thermal ALD of Rh on Rh(111) from [RhCl(PF3)2]2, then O2, then H2 (doses: 10 Pa for 2 s then 100 Pa for 10 s then 100 Pa for 10 s, with 5 s purges) was studied in a mean-field microkinetic model on optB88-vdW//rev-vdW-DF2 (worse than guessing on published processes) (remark: this model missed its lab check), where its ALD window upper limit (scan range 50–400 °C) equals 400 °C.